We ran rev-vdW-DF2 on ZrTa7C4 (zirconium tantalum carbide) (Pm) and found that its mean density of states in a window of roughly ±0.4 eV centred on EF is 0.500 states/eV per atom. We ran BEEF-vdW on intermetallic Ti2TaMoCo12 (Fmm2) and found that its mean density of states in a window of roughly ±0.4 eV centred on EF is 1.196 states/eV per atom, its spin polarization ratio near the Fermi energy is -31.23 % and its largest local spin magnetic moment μ_spin is 0.862 μB. When LuAu2O4 (lutetium gold oxide) (I4_1/a) is calculated with vdW-DF-cx, the mean density of states in a window of roughly ±0.4 eV centred on EF is 0.536 states/eV per atom. When TiPtS4 (I41md) is calculated with rSCAN, the mean density of states in a window of roughly ±0.4 eV centred on EF is 0.463 states/eV per atom. We ran BEEF-vdW on Hf3TiTa4Si4 (hafnium titanium tantalum silicide) (Amm2) (uniaxially strained by -2% along [010]) and found that its mean density of states in a window of roughly ±0.4 eV centred on EF is 0.504 states/eV per atom, its ΔE vs. the undeformed cell is 7.988 meV/atom and its uniaxial stress σ (positive in tension) is -7.371 GPa. When HfTiZr2O2 (P1) (at 3 GPa) is calculated with HSE06, the mean density of states in a window of roughly ±0.4 eV centred on EF is 0.242 states/eV per atom. When intermetallic HfZr2Co9 (R-3m) (-1% biaxial strain parallel to (0001)) is calculated with r2SCAN, the mean density of states in a window of roughly ±0.4 eV centred on EF is 1.359 states/eV per atom, the ΔE vs. the undeformed cell is 3.415 meV/atom and the average in-plane normal stress (+ tensile, − compressive) is -4.599 GPa. When intermetallic Sr2AgBi (P4/mmm) (P4/mmm-type order, 33% pairs of dissimilar atoms) is calculated with PBEsol, the mean density of states in a window of roughly ±0.4 eV centred on EF is 0.460 states/eV per atom and the total energy with respect to the Fm-3m-ordered phase is 99.26 meV/atom. When intermetallic Nb2Ni5Pd5 (Pmmm) is calculated with PBEsol, the mean density of states in a window of roughly ±0.4 eV centred on EF is 0.828 states/eV per atom. We ran PBEsol+SOC on MnAl2Ge (manganese aluminum germanide) (Cmcm) (ferromagnetic (100) sheets with alternating magnetization) (remark: doubtful: the average over energy may be far from the value at the Fermi level itself, and can even change the other way) and found that its mean density of states in a window of roughly ±0.4 eV centred on EF is 0.399 states/eV per atom. We ran r2SCAN on indium antimonide (Cmcm) (-0.5% biaxial strain parallel to (010)) and found that its mean density of states in a window of roughly ±0.4 eV centred on EF is 0.372 states/eV per atom, its ΔE vs. the undeformed cell is 0.359 meV/atom and its average in-plane normal stress (+ tensile, − compressive) is -0.441 GPa. We ran HSE06 on Ta3Nb3W4Mo4 (Cmmm) and found that its mean density of states in a window of roughly ±0.4 eV centred on EF is 0.532 states/eV per atom. When intermetallic Fe6PtNi (I4/mmm) is calculated with MS-B86bl, the mean density of states in a window of roughly ±0.4 eV centred on EF is 0.977 states/eV per atom, the spin polarization ratio near the Fermi energy is -58.53 % and the largest local spin magnetic moment μ_spin is 2.726 μB. When intermetallic MnFeCoNi9 (P4mm) is calculated with r2SCAN, the mean density of states in a window of roughly ±0.4 eV centred on EF is 0.713 states/eV per atom, the spin polarization ratio near the Fermi energy is -59.01 % and the largest local spin magnetic moment μ_spin is 3.606 μB. We ran TPSS on Al2Ga2N2PAs (Amm2) (Amm2 order with 50% unlike pairs) and found that its mean density of states in a window of roughly ±0.4 eV centred on EF is 0.095 states/eV per atom. When intermetallic Ru4Cu5Al3 (P3m1) is calculated with HISS+SOC, the mean density of states in a window of roughly ±0.4 eV centred on EF is 0.405 states/eV per atom. When In5BP6 (C2/m) (at a pressure of 5 GPa) is calculated with r2SCAN, the mean density of states in a window of roughly ±0.4 eV centred on EF is 0.292 states/eV per atom. When ZrCo6P4 (zirconium cobalt phosphide) (P-6m2) (-1.2% biaxial strain parallel to (10-10)) is calculated with PBEsol, the mean density of states in a window of roughly ±0.4 eV centred on EF is 0.658 states/eV per atom, the ΔE vs. the undeformed cell is 4.673 meV/atom and the average in-plane normal stress (+ tensile, − compressive) is -5.614 GPa. We ran optPBE-vdW on TiWCo5CuAl4 (Pmmm) and found that its mean density of states in a window of roughly ±0.4 eV centred on EF is 0.634 states/eV per atom, its spin polarization ratio near the Fermi energy is 8.83 % and its largest local spin magnetic moment μ_spin is 0.470 μB. We ran HSE06 on Pt2GeSn (Fdd2) and found that its mean density of states in a window of roughly ±0.4 eV centred on EF is 0.311 states/eV per atom. When Ti3Pd4Si4 (titanium palladium silicide) (Immm) is calculated with LDA, the mean density of states in a window of roughly ±0.4 eV centred on EF is 0.609 states/eV per atom. When Lu6O3N2 (C2/m) (+0.75% biaxial strain parallel to (100)) is calculated with PBEsol, the mean density of states in a window of roughly ±0.4 eV centred on EF is 0.322 states/eV per atom, the ΔE vs. the undeformed cell is 1.480 meV/atom and the average in-plane normal stress (+ tensile, − compressive) is 2.261 GPa. We ran HSE06 on NbV7B8 (niobium vanadium boride) (C2) (+2% biaxial strain parallel to (001)) and found that its mean density of states in a window of roughly ±0.4 eV centred on EF is 0.279 states/eV per atom. We ran r2SCAN on intermetallic Nb2MoCo6Al3 (P4/mmm) and found that its mean density of states in a window of roughly ±0.4 eV centred on EF is 0.609 states/eV per atom. We ran r2SCAN on SrCaNb2O6 (strontium calcium niobium oxide) (Pmn2_1) and found that its mean density of states in a window of roughly ±0.4 eV centred on EF is 0.299 states/eV per atom. We ran LDA+SOC on Hf3Co6B3Si2Ge (Fmm2) and found that its mean density of states in a window of roughly ±0.4 eV centred on EF is 0.506 states/eV per atom. We ran rSCAN on Hf2ZrGeS8 (Cmmm) and found that its mean density of states in a window of roughly ±0.4 eV centred on EF is 0.198 states/eV per atom. We ran HSE12s on Mo2CrRuN4 (molybdenum chromium ruthenium nitride) (P-3m1) (P-3m1-type order, 18% pairs of dissimilar atoms) and found that its mean density of states in a window of roughly ±0.4 eV centred on EF is 0.366 states/eV per atom. When Sr2Ca2Ga3GeN4 (Pm) (keeping the Sr2Ca2Si3GeN4 lattice) is calculated with HSE06, the mean density of states in a window of roughly ±0.4 eV centred on EF is 0.146 states/eV per atom. When GeSi10C5 (P3m1) (at a pressure of 12 GPa) is calculated with PBEsol, the mean density of states in a window of roughly ±0.4 eV centred on EF is 0.271 states/eV per atom. When intermetallic Fe7Pt2Co5 (P4/mmm) (at a pressure of 6 GPa) is calculated with r2SCAN, the mean density of states in a window of roughly ±0.4 eV centred on EF is 0.521 states/eV per atom, the spin polarization ratio near the Fermi energy is -51.74 % and the largest local spin magnetic moment μ_spin is 3.061 μB. We ran PBEsol on intermetallic Ru2Ni (Pnma) and found that its mean density of states in a window of roughly ±0.4 eV centred on EF is 1.168 states/eV per atom.